First-principles data

r2SCAN on HSE06 geometries run on m-ZrO2, fluorine-vacancy pair (FO–VO), charge 0, spin 1/2, on the O site with 4 Zr at a mean 2.21 Å and the O site with 3 Zr at a mean 2.09 Å, about C1 symmetry, nucleus: Zr with 5 O at 2.11 to 2.23 Å and 1 F at 2.23 Å, with the most spin (remark: not checked against measurements) finished: ⁹¹Zr nuclear quadrupole coupling constant (NQCC) = -41.6 MHz
PBEsol on HSE06 geometries run on HfZrO4 (space group No. 7), substitutional aluminum impurity at the zirconium site (AlZr), polar orthorhombic phase, Hf and Zr in alternate (001) planes, charge +1, spin 1, about C1 symmetry, nucleus: Zr with 7 O at 2.00 to 2.51 Å, 2.51 Å from the atom with the most spin (remark: a lower, rearranged state exists) finished: ⁹¹Zr nuclear quadrupole coupling constant (NQCC) = -35.4 MHz, Voronoi atomic spin population ρ = -0.007 electrons